{"formula": "6-cation-layer free-standing (001) slab of α-PbO2-structured TiO2 (Pbcn)", "case": "indexed using lattice parameters 4.5, 5.5 and 4.9 Å, 2×1 simulation cell, 3 H2O per 50 Å² added to each of the two surfaces", "xc": "one-shot HSE06 on r²SCAN+rVV10 orbitals and geometries", "remark": "not checked against measurements; these methods wrongly put other TiO2 phases below rutile", "energy relative to the bulk rutile (P42/mnm) phase and free H2O at 0 K [meV per cation]": 15.4, "energy of the crystal that it was cut from relative to the bulk rutile (P42/mnm) phase [meV per cation]": -8.7}
{"formula": "reaction SiH2Cl2* → SiH2Cl* + Cl* on Si-terminated Mo3Si(110) precovered with 3.7 PF3 per nm²", "case": "lateral cell area: 1.35 nm²", "xc": "harmonic transition-state theory on rev-vdW-DF2", "remark": "this method missed its lab check on clean surfaces' barriers; the layer rearranges into a higher form than its reference, and a lower one may exist", "log10 of the backward rate constant in s⁻¹ (300 °C, per site at unit coverages)": 6.6, "log10 of the reaction probability per collision from the gas (300 °C, if the layer doesn't block it)": -1.8}